{"compound": "H-covered Ge(100)-(2×1) at 1 ML (one H per dimer atom)", "system": "reaction Ge-H* + SiH2Cl2 → Ge-SiH2Cl* + HCl (ligand exchange on a hydrogen-ended surface), 1.28 nm² cell", "method": "r2SCAN+rVV10", "remark": "not checked against measurements", "adsorption energy before reaction (negative if bound) [eV]": -0.29, "reaction energy (from the separated reactants to the separated products) [eV]": 0.52, "reaction energy (from the separated reactants to the adsorbed products, before desorption) [eV]": 0.28, "desorption energy of the gaseous product [eV]": 0.24}
{"compound": "otherwise H-covered diamond(001)-2×1", "system": "reaction C2H2(g) → C2H2* (addition to dangling bonds; one C atom bonds to the bare site) at a bare C atom, a neighbouring C bears H, 1.01 nm² cell", "method": "rev-vdW-DF2//r2SCAN+rVV10", "remark": "not checked against measurements", "adsorption energy before reaction (negative if bound) [eV]": -0.23, "reaction energy (from the separated reactants to the product) [eV]": -1.40}
{"compound": "amorphous SiO2 with 4.1 F per nm²", "system": "ligand transfer F* + HBr → Br* + HF, which hands Br to a top Si atom (originally bonded to 3 O and 1 F), 1.45 nm² cell", "method": "HSE06-D3(BJ)//r2SCAN+rVV10", "remark": "not checked against measurements; one patch of a glass that a learned potential made; the surface is metastable, as it has a lower form", "adsorption energy before reaction (negative if bound) [eV]": -0.38, "reaction energy (from the separated reactants to the separated products) [eV]": 0.52, "reaction energy (from the separated reactants to the adsorbed products, before desorption) [eV]": 0.37, "desorption energy of the gaseous product [eV]": 0.15}
{"compound": "clean Ta(110)", "system": "reaction HfCl4 → HfCl3* + Cl* (dissociative adsorption), 1.23 nm² cell", "method": "RPBE//r2SCAN+rVV10", "remark": "not checked against measurements", "adsorption energy before reaction (negative if bound) [eV]": -1.10, "reaction energy (from the separated reactants to the product) [eV]": -1.16}
{"compound": "β-Si3N4(0001) (NH2: 6.0 nm⁻², NH: 6.0 nm⁻²)", "system": "etch step (*N)2(*NH)Si(SH) + HF(g) → (*N)2(*NH)SiF + H2S(g) (HF replacing SH), 1.50 nm² cell", "method": "HSE06-D3(BJ)//r2SCAN+rVV10 with a ωB97M-V cluster correction", "remark": "not checked against measurements", "adsorption energy before reaction (negative if bound) [eV]": -0.69}
{"compound": "bare α-Al2O3(0001)", "system": "reaction SiCl4 → SiCl3* + Cl* (dissociative adsorption), 1.37 nm² cell", "method": "HSE06-D3(BJ)//r2SCAN+rVV10", "remark": "not checked against measurements", "adsorption energy before reaction (negative if bound) [eV]": -0.89, "reaction energy (from the separated reactants to the product) [eV]": -2.08, "reaction energy (from the separated reactants to the product, at the best site found) [eV]": -2.45}
{"compound": "monoclinic HfO2(-111) hydroxylated to 2.3 terminal OH/nm² and 2.3 bridging OH/nm²", "system": "reaction O-H* + BH3 → O-BH2* + H2 (first ligand exchange), 1.31 nm² cell", "method": "r2SCAN+rVV10", "remark": "not checked against measurements", "adsorption energy before reaction (negative if bound) [eV]": -2.03}
{"compound": "otherwise clean InAs(110)", "system": "reaction AsH2C(CH3)3(g) + Cl* → AsHC(CH3)3* + HCl(g) (exchange with a surface group; the molecule's H atom bonds to the surface group's Cl atom, and the rest of the molecule stays on the surface) at a surface In atom, a neighbouring As bears H, 1.57 nm² cell", "method": "rev-vdW-DF2//r2SCAN+rVV10", "remark": "not checked against measurements", "adsorption energy before reaction (negative if bound) [eV]": -0.90, "reaction energy (from the separated reactants to the separated products) [eV]": 0.64}
{"compound": "otherwise H-terminated InN(0001)", "system": "reaction SiH2Cl2(g) + NH2* → NH(SiH2Cl)* + HCl(g) (exchange with a surface group; the two bonds swap partners) at a surface In atom, H on three top atoms in four, a neighbouring In bears H, 1.30 nm² cell", "method": "r2SCAN+rVV10", "remark": "not checked against measurements; the surface rearranged as it relaxed", "adsorption energy before reaction (negative if bound) [eV]": -0.68, "reaction energy (from the separated reactants to the separated products) [eV]": 0.03, "reaction energy (from the separated reactants to the adsorbed products, before desorption) [eV]": -0.15, "desorption energy of the gaseous product [eV]": 0.17}
{"compound": "1L h-BN", "system": "reaction NH3 → NH2* + H* (dissociative adsorption), 1.35 nm² cell", "method": "HSE06-D3(BJ)//r2SCAN+rVV10", "remark": "not checked against measurements", "adsorption energy before reaction (negative if bound) [eV]": -0.12, "reaction energy (from the separated reactants to the product) [eV]": 1.57}
{"compound": "(111)-oriented silicon in which every top surface atom carries one Cl atom", "system": "etch step (*Si)3SiCl + NH3(g) → (*Si)3Si(NH2) + HCl(g) (NH3 replacing Cl), 1.15 nm² cell", "method": "RPBE//r2SCAN+rVV10", "remark": "not checked against measurements", "adsorption energy before reaction (negative if bound) [eV]": 0.04, "reaction energy (from the separated reactants to the separated products) [eV]": 0.38, "reaction energy (from the separated reactants to the adsorbed products, before desorption) [eV]": 0.38, "desorption energy of the gaseous product [eV]": -0.01}
{"compound": "hydroxylated rutile SnO2(110) with 4.7 terminal OH and 4.7 bridging OH per nm²", "system": "reaction O-H* + Ga(NMe2)3 → O-Ga(NMe2)2* + HNMe2 (first ligand exchange), 1.29 nm² cell", "method": "HSE06-D3(BJ)//r2SCAN+rVV10", "remark": "not checked against measurements; charge probably enters the slab's conduction band, so it's sensitive to the k-mesh and method; its electronic state is in doubt; sensitive to the slab's thickness", "adsorption energy before reaction (negative if bound) [eV]": -1.15}